CsCl-type AlPd, Fe_Pd, 1 out of 16
functional: r2SCAN
N(E) within ~0.4 eV of EF: 0.336 states/eV per atom
spin polarization P close to the Fermi level: -4.34 %
total magnetization of the cell: 2.038 μB
highest spin magnetic moment among all atomic sites: 2.056 μB

MnSrAsO6 in P312, no. 149
functional: HSE06
remark: doubtful: the run may have ended in a false, metastable or unconverged electronic or spin state
N(E) within ~0.4 eV of EF: 0.138 states/eV per atom
spin polarization P close to the Fermi level: 99.92 %

Ir2Si in Pnma, no. 62, Li_Si, 1 out of 8
functional: HSE06
N(E) within ~0.4 eV of EF: 0.297 states/eV per atom

TaPtCuZn in F-43m, Ni substituting for Pt, 1 in 8
functional: LDA
N(E) within ~0.4 eV of EF: 0.407 states/eV per atom

Fe2Mn3Si3 in P63/mcm, no. 193, Bi_Si, 16.7% Bi doping
functional: optB88-vdW
N(E) within ~0.4 eV of EF: 0.809 states/eV per atom
spin polarization P close to the Fermi level: -35.61 %
total magnetization of the cell: 22.59 μB
highest spin magnetic moment among all atomic sites: 3.198 μB

Ga3Fe3Mn2 in Pmmm, no. 47, neutral C_i, 32-atom host supercell
functional: PBEsol
N(E) within ~0.4 eV of EF: 0.745 states/eV per atom
spin polarization P close to the Fermi level: -38.76 %
highest spin magnetic moment among all atomic sites: 2.489 μB

A15 PtTi3, Ag_Ti, 1 out of 24
functional: HSE06
N(E) within ~0.4 eV of EF: 0.725 states/eV per atom

Ba2Pt5Si in I4mm, In substituting for Si, 1 in 4
functional: MS1
N(E) within ~0.4 eV of EF: 0.394 states/eV per atom

Co2PtPdGe2 in P4mm, no. 99, neutral Ge_Co, 24-atom host supercell
functional: r2SCAN+rVV10
N(E) within ~0.4 eV of EF: 0.463 states/eV per atom
spin polarization P close to the Fermi level: -14.10 %
total magnetization of the cell: 1.658 μB
highest spin magnetic moment among all atomic sites: 1.431 μB

Pt2ScSi2 in P4/nmm, no. 129
functional: r2SCAN
N(E) within ~0.4 eV of EF: 0.443 states/eV per atom

Sn3TaS2Se6 in P3m1, no. 156
functional: r2SCAN
N(E) within ~0.4 eV of EF: 0.206 states/eV per atom

ZrHfY2N4 in P2/m, no. 10, neutral Hf_Zr, 64-atom host supercell
functional: LDA
remark: doubtful
N(E) within ~0.4 eV of EF: 0.264 states/eV per atom